compound  space group  observed  theory  result
Pb2MoO5  C2/m  density 7.1 g/cm³ (single crystal)  r²SCAN  ρ 7.01 g cm⁻³; cohesive energy (E_coh) 4.98 eV/atom
MoMn2B4  #71  -  PBE  V/N 9 A^3/atom